| formula | space group | case | functional | remark | ¹¹⁵In isotropic hyperfine constant [MHz] | anisotropic ¹¹⁵In hyperfine interaction constant b (A∥ = a + 2b) [MHz] |
|---|---|---|---|---|---|---|
| bixbyite In2O3 | Ia-3 | Ca on In's site, charge +1, spin 1, on the In site with 6 O at a mean 2.18 Å, about Ci symmetry, nucleus: In with 5 O at 2.08 to 2.21 Å, 2.55 Å from the atom with the most spin, mean of 2 alike | PBEsol on HSE06 geometries | a lower, rearranged state exists; the isotropic part lacks core polarization | -59.3 | -0.79 |
| InGaZnO4 | P2/m | complex formed by a H interstitial and a Ga vacancy, Ga and Zn ordered in rows, charge -1, spin 1/2, about C1 symmetry, nucleus: In with 6 O at 2.12 to 2.26 Å, 4.76 Å from the atom with the most spin | HSE06 | this charge is never the stable one; the isotropic part lacks core polarization | -12.3 | 0.38 |